Simulation summary

adsorbed tungsten cluster of 4 atoms on clean distorted cubic TaN(100), most stable horizontal arrangement by PBEsol (remark: a soft, vacancy-free slab, unlike the real crystal) → closest W···W contact within the cluster 2.51 Å, shortest distance to a surface N atom 2.00 Å, Bader charge transfer from the cluster to the support (positive when the cluster loses electrons) 0.35 e, cluster net spin magnetic moment from Hirshfeld analysis 0.0 μB, adhesion energy relative to the free cluster frozen in its supported geometry (positive = bound) 13.94 eV
adsorbed W cluster of 5 atoms on alpha-cristobalite SiO2 (101) having 4.9 Si-CH3 terminations per nm², minimum-energy piled-up or vertical arrangement by r2SCAN+rVV10 → closest W···W contact within the cluster 2.29 Å, shortest distance to a surface O atom 2.28 Å, Bader charge transfer from the cluster to the support (positive when the cluster loses electrons) 0.22 e, cluster net spin magnetic moment from Hirshfeld analysis 1.8 μB, adhesion energy relative to the free cluster frozen in its supported geometry (positive = bound) 1.64 eV
a 4-atom W cluster on TiN(111), with a full layer of O in the places of the next N, lowest flat-lying form by r2SCAN+rVV10 (remark: an idealized termination) → closest W···W contact within the cluster 2.35 Å, shortest distance to a surface O atom 1.98 Å, Bader charge transfer from the cluster to the support (positive when the cluster loses electrons) 2.14 e, cluster net spin magnetic moment from Hirshfeld analysis 0.9 μB, adhesion energy relative to the free cluster frozen in its supported geometry (positive = bound) 6.85 eV
tungsten cluster (n = 4) on a bare MgO(100) substrate, most stable horizontal arrangement by r2SCAN+rVV10 (remark: the flat form isn't level) → closest W···W contact within the cluster 2.31 Å, shortest distance to a surface O atom 2.07 Å, Bader charge transfer from the cluster to the support (positive when the cluster loses electrons) -0.30 e, cluster net spin magnetic moment from Hirshfeld analysis 0.1 μB, adhesion energy relative to the free cluster frozen in its supported geometry (positive = bound) 4.35 eV
2-atom W nanocluster on the hydroxylated α-Al2O3(0001) surface carrying 15.3 bridging OH per nm², minimum-energy piled-up or vertical arrangement by r2SCAN+rVV10 (remark: may include a change of the surface itself) → closest W···W contact within the cluster 2.14 Å, shortest distance to a surface O atom 2.29 Å, Bader charge transfer from the cluster to the support (positive when the cluster loses electrons) 0.04 e, cluster net spin magnetic moment from Hirshfeld analysis 0.1 μB, adhesion energy relative to the free cluster frozen in its supported geometry (positive = bound) 1.74 eV
3-atom W nucleus on H-terminated Si(110) (1 H per top Si), lowest energy found, reactions with the surface allowed by r2SCAN+rVV10 (remark: it reacts with the surface, and a lower structure may well be missing) → closest W···W contact within the cluster 2.41 Å, shortest distance to a surface H atom 1.72 Å, cluster net spin magnetic moment from Hirshfeld analysis 0.9 μB, adhesion energy relative to the free cluster frozen in its supported geometry (positive = bound) 10.43 eV
adsorbed W cluster of size n = 2 on an isolated MoS2 monolayer with a 1/16 fraction of S vacancies in its top S plane, minimum-energy piled-up or vertical arrangement by r2SCAN+rVV10 → closest W···W contact within the cluster 2.22 Å, shortest distance to a surface S atom 2.34 Å, Bader charge transfer from the cluster to the support (positive when the cluster loses electrons) 0.77 e, cluster net spin magnetic moment from Hirshfeld analysis 1.4 μB, adhesion energy relative to the free cluster frozen in its supported geometry (positive = bound) 2.51 eV
W6 cluster on Cu(100), most stable horizontal arrangement by r2SCAN+rVV10 → closest W···W contact within the cluster 2.29 Å, shortest distance to a surface Cu atom 2.54 Å, Bader charge transfer from the cluster to the support (positive when the cluster loses electrons) 0.89 e, cluster net spin magnetic moment from Hirshfeld analysis 0.2 μB, adhesion energy relative to the free cluster frozen in its supported geometry (positive = bound) 15.26 eV
a 3-atom W cluster on bare GaN(10-10), lowest flat-lying form by r2SCAN+rVV10 → closest W···W contact within the cluster 2.34 Å, shortest distance to a surface N atom 2.00 Å, Bader charge transfer from the cluster to the support (positive when the cluster loses electrons) 0.91 e, cluster net spin magnetic moment from Hirshfeld analysis 1.7 μB, adhesion energy relative to the free cluster frozen in its supported geometry (positive = bound) 7.68 eV